{"compound": "(11-20)-oriented ordered Mg0.5Zn0.5O surface", "space_group": "#156", "system": "4.9 Å thick", "method": "PBE0@PBE", "electron affinity χ [eV]": 2.89}
{"compound": "bulk Janus 3R-MoSSe", "system": "2D sheet, 1L", "method": "LDA", "remark": "doubtful", "E_vac − E_VBM [eV]": 6.24}
{"compound": "ScGaO3", "space_group": "#12", "method": "PBEsol", "average volume per atom [Å³ per atom]": 11.8}
{"compound": "NbSiC2", "space_group": "#160", "system": "carbon-site arsenic (3-fold site), 1 of 14 replaced", "method": "LAK", "electronic DOS in a window of about ±0.4 eV centered on the Fermi energy [states/eV per atom]": 0.313}